DFT results

We ran PW6B95-D3(BJ)//ωB97X-D3(BJ) on the gas-phase silylation Al(CH3CH(CH3)O)(CH3)2 + Si2H6 → Al(SiH3)(CH3)2 + SiH3OCH(CH3)2 (remark: not checked against measurements) and found that its ΔH_rxn at 298 K is 55.1 kJ mol⁻¹.

We ran r2SCAN + Landauer transport on the fcc-Rh(111)/melt-quenched-TaN/fcc-Rh(111) stack with a barrier of about 5 Å (mean of 3 small samples, listed from the bottom up, close-packed rows parallel, the two leads aligned) (remark: this method missed its lab check on sharp joins of pure metals; a learned potential made the glass; it has moments that may be an artifact) and found that its ASR (area-specific resistance) is 3.06 fΩ m².